First-principles data

crystal & system & theory & remark & result \\
\hline
organosilicate glass (SiCOH) with two methyl groups to three Si (modelled as Si27C18O45H54) & reaction Si-CH3 + H2O → Si-OH + CH4 of one molecule with one Si-CH3 bond, at one 1.83 Å bond picked as typical, with the attacked Si bonded to 3 O and 1 C, and the leaving C to 3 H and 1 Si at angles of 108°, 111° and 113° to the bond & r2SCAN+rVV10 & barely checked against measurements; the glass is a bond-switching model; probably about 0.2 eV too low, to judge by coupled cluster on molecules & E(TS) − E(free molecule) − E(empty glass) 1.78 eV; activation barrier ΔE‡ referenced to the molecule's most stable precursor state at the bond 2.27 eV \\
the reaction AlHCl* → AlH* + Cl* on Al-terminated γ-TiAl(110) & - & RPBE//rev-vdW-DF2 & - & E_TS − E_IS, with the adsorbed reactant as initial state 0.33 eV \\
fluorinated bixbyite Y2O3(111) surface (3.1 bridging F/nm²) & surface Y atom (bonded to 4 O and 2 F; 1.0 Å below the surface's top heavy atom; one of 3 alike) & PBEsol ΔSCF on r2SCAN+rVV10 geometries & its lab check passed, but had no case like this; less sure for a transition metal in a compound & ΔBE(Y 3d5/2) vs. the substrate peak 0.72 eV \\
Si(100)-(2×1), with one OH and one H on each dimer, and every OH on the same side of the row & reaction O-H* + Ru(EtCp)2 → O-Ru(EtCp)* + EtCpH (Ru(EtCp)2 = bis(ethylcyclopentadienyl)ruthenium) at a full inhibitor layer of (dimethylamino)trimethylsilane (bound by SiMe3(NMe2) + H* → SiC3H9* + C2H7N; 3.4 per nm²), less one molecule per cell,, 1.18 nm² cell & r2SCAN+rVV10 & not checked against measurements; the separated products may be too high & reaction energy to the fully separated products, referenced to the separated reactants 2.13 eV \\